Calculated properties

a-Se₀.₆₈Ge₀.₂₃Te₀.₀₉ / r2SCAN+rVV10 (remark: a learned potential made the glass) / ⟨Z*⟩ of Ge: 2.38 e / ⟨Z*⟩ of Se: -0.89 e / ⟨Z*⟩ of Te: 0.63 e
amorphous Hf72Ti28 oxide / r2SCAN+rVV10 (remark: a learned potential made the glass) / ⟨Z*⟩ of Hf: 5.14 e / ⟨Z*⟩ of O: -2.51 e / ⟨Z*⟩ of Ti: 4.73 e
a-Al₀.₆Zr₀.₂₆Mg₀.₁₄O₁.₅₆ / r2SCAN+rVV10 (remark: a learned potential made the glass) / ⟨Z*⟩ of Al: 2.82 e / ⟨Z*⟩ of Mg: 2.11 e / ⟨Z*⟩ of O: -2.05 e / ⟨Z*⟩ of Zr: 4.67 e
a-Hf₀.₅₃Lu₀.₄₇O₁.₇₇ / r2SCAN+rVV10 (remark: a learned potential made the glass) / ⟨Z*⟩ of Hf: 4.81 e / ⟨Z*⟩ of Lu: 3.71 e / ⟨Z*⟩ of O: -2.43 e
amorphous Sn39Ga37In24 oxide / r2SCAN+rVV10 (remark: a learned potential made the glass) / ⟨Z*⟩ of Ga: 3.08 e / ⟨Z*⟩ of In: 3.33 e / ⟨Z*⟩ of O: -2.08 e / ⟨Z*⟩ of Sn: 4.03 e
a-Sn₀.₆₅In₀.₃₅Ox / r2SCAN+rVV10 (remark: a learned potential made the glass) / ⟨Z*⟩ of In: 3.38 e / ⟨Z*⟩ of O: -2.10 e / ⟨Z*⟩ of Sn: 4.11 e
amorphous B54Si31Ti15 oxide / r2SCAN+rVV10 (remark: a learned potential made the glass) / ⟨Z*⟩ of B: 2.37 e / ⟨Z*⟩ of O: -1.69 e / ⟨Z*⟩ of Si: 3.46 e / ⟨Z*⟩ of Ti: 3.98 e
a-Si₀.₆Bi₀.₂₅Hf₀.₁₅O₁.₈₈ / r2SCAN+rVV10 (remark: a learned potential made the glass) / ⟨Z*⟩ of Bi: 3.69 e / ⟨Z*⟩ of Hf: 4.52 e / ⟨Z*⟩ of O: -1.93 e / ⟨Z*⟩ of Si: 3.42 e
a-Hf₀.₃₇La₀.₃₁Al₀.₂₅Ta₀.₀₇O₁.₇₅ / r2SCAN+rVV10 (remark: a learned potential made the glass) / ⟨Z*⟩ of Al: 2.87 e / ⟨Z*⟩ of Hf: 4.74 e / ⟨Z*⟩ of La: 4.19 e / ⟨Z*⟩ of O: -2.36 e / ⟨Z*⟩ of Ta: 5.29 e
amorphous Bi34Ti7Te59 oxide / r2SCAN+rVV10 (remark: a learned potential made the glass) / ⟨Z*⟩ of Bi: 4.45 e / ⟨Z*⟩ of O: -2.32 e / ⟨Z*⟩ of Te: 4.07 e / ⟨Z*⟩ of Ti: 4.79 e
a-ZnSnOx (Zn:Sn = 80:20) / r2SCAN+rVV10 (remark: a learned potential made the glass) / ⟨Z*⟩ of O: -2.06 e / ⟨Z*⟩ of Sn: 3.91 e / ⟨Z*⟩ of Zn: 2.12 e
amorphous Ge43S40Te17 / r2SCAN+rVV10 (remark: a learned potential made the glass) / ⟨Z*⟩ of Ge: 2.28 e / ⟨Z*⟩ of S: -1.92 e / ⟨Z*⟩ of Te: -1.28 e
amorphous Si77P23 oxide / r2SCAN+rVV10 (remark: a learned potential made the glass) / ⟨Z*⟩ of O: -1.57 e / ⟨Z*⟩ of P: 3.39 e / ⟨Z*⟩ of Si: 3.31 e
a-Ti₀.₆₈Nb₀.₃₂O₂.₁₆ / r2SCAN+rVV10 (remark: a learned potential made the glass) / ⟨Z*⟩ of Nb: 6.36 e / ⟨Z*⟩ of O: -2.64 e / ⟨Z*⟩ of Ti: 5.34 e
amorphous Zr92La8 oxynitride with 12% N / r2SCAN+rVV10 (remark: a learned potential made the glass) / ⟨Z*⟩ of La: 4.43 e / ⟨Z*⟩ of N: -3.29 e / ⟨Z*⟩ of O: -2.66 e / ⟨Z*⟩ of Zr: 5.12 e
amorphous silicon aluminum zirconium oxynitride (Al/(Si+Al+Zr) = 0.22, Zr/(Si+Al+Zr) = 0.22, N/(N+O) = 0.22) / r2SCAN+rVV10 (remark: a learned potential made the glass) / ⟨Z*⟩ of Al: 2.83 e / ⟨Z*⟩ of N: -2.33 e / ⟨Z*⟩ of O: -1.96 e / ⟨Z*⟩ of Si: 3.32 e / ⟨Z*⟩ of Zr: 4.51 e
a-Hf₀.₅₆La₀.₃₇Si₀.₀₇O₁.₈₁ / r2SCAN+rVV10 (remark: a learned potential made the glass) / ⟨Z*⟩ of Hf: 4.79 e / ⟨Z*⟩ of La: 4.20 e / ⟨Z*⟩ of O: -2.45 e / ⟨Z*⟩ of Si: 3.30 e
a-Si₀.₅₆Al₀.₁₇Ge₀.₁₆Zr₀.₁₁O₁.₉₁ / r2SCAN+rVV10 (remark: a learned potential made the glass) / ⟨Z*⟩ of Al: 2.76 e / ⟨Z*⟩ of Ge: 3.30 e / ⟨Z*⟩ of O: -1.74 e / ⟨Z*⟩ of Si: 3.32 e / ⟨Z*⟩ of Zr: 4.44 e
a-Nb₀.₅₃Ti₀.₄₇O₂.₂₇ / r2SCAN+rVV10 (remark: a learned potential made the glass) / ⟨Z*⟩ of Nb: 6.32 e / ⟨Z*⟩ of O: -2.58 e / ⟨Z*⟩ of Ti: 5.30 e
amorphous silicon oxynitride (N/(N+O) = 0.17) / r2SCAN+rVV10 (remark: a learned potential made the glass; the cells have voids) / ⟨Z*⟩ of N: -1.98 e / ⟨Z*⟩ of O: -1.68 e / ⟨Z*⟩ of Si: 3.20 e
amorphous Si62Na20Li18 oxide / r2SCAN+rVV10 (remark: a learned potential made the glass) / ⟨Z*⟩ of Li: 1.02 e / ⟨Z*⟩ of Na: 1.08 e / ⟨Z*⟩ of O: -1.61 e / ⟨Z*⟩ of Si: 3.07 e
a-Al₀.₅₇Si₀.₂₃K₀.₂O₁.₄₂ / r2SCAN+rVV10 (remark: a learned potential made the glass; the cells have voids) / ⟨Z*⟩ of Al: 2.56 e / ⟨Z*⟩ of K: 1.19 e / ⟨Z*⟩ of O: -1.68 e / ⟨Z*⟩ of Si: 2.98 e
amorphous lanthanum hafnium aluminum oxynitride (Hf/(La+Hf+Al) = 0.24, Al/(La+Hf+Al) = 0.22, N/(N+O) = 0.48) / r2SCAN+rVV10 (remark: a learned potential made the glass) / ⟨Z*⟩ of Al: 2.61 e / ⟨Z*⟩ of Hf: 4.22 e / ⟨Z*⟩ of La: 4.10 e / ⟨Z*⟩ of N: -3.18 e / ⟨Z*⟩ of O: -2.65 e
non-crystalline 57.1HfO2–25.4SiO2–5.8Al2O3–11.6TiO2 (mol%) / r2SCAN+rVV10 (remark: a learned potential made the glass) / ⟨Z*⟩ of Al: 3.02 e / ⟨Z*⟩ of Hf: 4.82 e / ⟨Z*⟩ of O: -2.20 e / ⟨Z*⟩ of Si: 3.58 e / ⟨Z*⟩ of Ti: 4.43 e